Simulation summary

| Compound | Symmetry | Theory | D(E) averaged from about 0.4 eV below to about 0.4 eV above E$_F$ [states/eV per atom] |
|---|---|---|---|
| Ga3B4N4P3 | R3m | rev-vdW-DF2 | 0.102 |